First-principles data

compound	symmetry	system	theory	energy required to separate the solid into free neutral atoms [eV atom⁻¹]	observed
α-SnO	No. 129	-	r²SCAN	4.41	cohesive energy 837.1 kJ/mol (standard enthalpy of atomisation at 298 K)
B20 PtAl	P213	on the r2SCAN structure	RPA	5.50	-
L10 FePt	No. 123	-	r²SCAN	5.50	-
o-Fe7C3	No. 62	-	r²SCAN+rVV10	5.60	-
rhombohedral InF3	No. 167	with r2SCAN cell and atomic positions	RPA	3.85	cohesive energy 4.31 eV per atom (heats of formation)
LiYF4	I41/a	-	r²SCAN	5.59	-
NiCO3	R-3c	-	r²SCAN	5.54	-
monoclinic Bi7O5F11	No. 5	-	r²SCAN	3.93	-